DFT results

crystal; symmetry; method; lowest zone-center optical phonon frequency from r2SCAN (imaginary modes shown as negative) [cm^-1]; maximum Γ-point phonon frequency ω_max (r²SCAN, no non-analytic term correction) [cm^-1]; min. cell-doubling phonon freq. (r2SCAN, imaginary as negative) [cm^-1]; r2SCAN imaginary soft-mode frequency (most negative value, 0 if none) [cm^-1]; maximum phonon frequency (r2SCAN) [cm^-1]; centre of gravity of the r²SCAN vibrational density of states [cm^-1]
NaScTe2; R-3m; r²SCAN+rVV10, harmonic; 95; 249; 36; 0; 258; 127